With r2SCAN, we obtain for CCa3Te (I4/mmm, tetragonal) a theoretical density of 2.99 g/cm³, a formation energy ΔEcp relative to the most competing phases of 254 meV/atom, an E_coh of 3.84 eV atom⁻¹ and a total DOS at the Fermi energy of 0.55 per eV per atom.